Computed values

[HSE06 on r2SCAN geometries] In-doped Zn2SnO4 (P4122), 12.5% In_Zn, 3.1×10²¹ cm⁻³, neutral dopants periodically arranged on sites of symmetry 2 with 4-fold oxygen coordination, undoped lattice constants from r2SCAN, SOC omitted (remark: not checked against measurements; another form is close in energy, and other methods may prefer it): ΔE on doping of the lowest split VBM level = -0.236 eV, Bloch spectral weight of the lowest level of the split VBM = 37 %, doping shift ΔEv of the second-lowest-energy component of the split VB edge = -0.008 eV, spectral weight (SW) of the second lowest of the levels split from the top of the valence band = 55 %